Computed values

PdNi₅Se₈ (palladium nickel selenide) (#119), neutral selenium vacancy (next to 4 Ni), 28-atom supercell; SCAN; density of states within about 0.4 eV of the Fermi level 0.530 states/eV per atom